With PBEsol, we obtain for the amorphous phase of Ti48Al12C40 (rapidly cooled from the liquid state) (remark: some light atoms bonded to each other; a learned potential made the glass) a minimum Al–Al nearest-neighbour separation of 2.50 angstrom, an Al–C distance of closest approach of 1.92 angstrom, an Al–Ti distance of closest approach of 2.47 angstrom, a minimum C–C nearest-neighbour separation of 1.39 angstrom, a C–Ti distance of closest approach of 1.95 angstrom and a minimum Ti–Ti nearest-neighbour separation of 2.49 angstrom. With PBEsol, we obtain for amorphous Ti36Al24N40 (melt-quenched) (remark: a learned potential made the glass) a minimum Al–Al nearest-neighbour separation of 2.45 angstrom, an Al–Ti distance of closest approach of 2.45 angstrom, an Al–N distance of closest approach of 1.76 angstrom, a minimum Ti–Ti nearest-neighbour separation of 2.49 angstrom, a Ti–N distance of closest approach of 1.86 angstrom and a minimum N–N nearest-neighbour separation of 2.45 angstrom. Calculations on amorphous Ti48Al12N40 (melt-quenched) with PBEsol (remark: a learned potential made the glass) yield a minimum Al–Al nearest-neighbour separation of 2.51 angstrom, an Al–N distance of closest approach of 1.83 angstrom, an Al–Ti distance of closest approach of 2.49 angstrom, a minimum N–N nearest-neighbour separation of 2.40 angstrom, a N–Ti distance of closest approach of 1.89 angstrom and a minimum Ti–Ti nearest-neighbour separation of 2.52 angstrom.